compound, space group, functional, optical dielectric constant calculated with r2SCAN
KVCl6, I-4, r2SCAN meta-GGA, 4.64
monoclinic CuCaLiSiS4, Pc, r2SCAN meta-GGA, 5.00
monoclinic In2TlP3S12, C2, r2SCAN meta-GGA, 5.73
cubic zinc beryllium telluride ZnBe3Te4, P-43m, r2SCAN meta-GGA, 7.11
monoclinic Ti4BeZn3Cs8O16, Pm, r2SCAN meta-GGA, 3.13
NbON, Pbca, r2SCAN meta-GGA, 9.70
BiNbO2(SeO3)2, Aem2, r2SCAN meta-GGA, 4.71
Mg4BeSi10O25, P2/c, r2SCAN meta-GGA, 2.46
SrB4S7, Pmn21, r2SCAN meta-GGA, 5.92
orthorhombic TiSiO4, Cmc21, r2SCAN meta-GGA, 4.10
rhombohedral ScAlB2O6, R-3, r2SCAN meta-GGA, 3.37
tetragonal MgCaSi2As4, I-4, r2SCAN meta-GGA, 9.37
tetragonal magnesium cadmium zinc oxide Mg30CdZnO32, P4/mmm, r2SCAN meta-GGA, 3.11
CdSiP2 chalcopyrite, -, r2SCAN meta-GGA, 9.60
tetragonal intermetallic RbSnBi, I-42d, r2SCAN meta-GGA, 15.09
orthorhombic RbGeF3, Pna21, r2SCAN meta-GGA, 2.32
Mg2HgZn2Se5, I-4m2, r2SCAN meta-GGA, 6.04
LiMg6ScO8, Fm-3m, r2SCAN meta-GGA, 3.21
TlAgI2, I4/mcm, r2SCAN meta-GGA, 6.10
tetragonal beryllium tantalum oxide BeTa2O6, P42/mnm, r2SCAN meta-GGA, 5.07
tetragonal platinum tin oxide PtSn2O6, P42/mnm, r2SCAN meta-GGA, 5.47
LiMg6AlO8, Fm-3m, r2SCAN meta-GGA, 2.97
CuBS2, I-42d, r2SCAN meta-GGA, 7.77
CuBe2GaSe4, I-4, r2SCAN meta-GGA, 6.89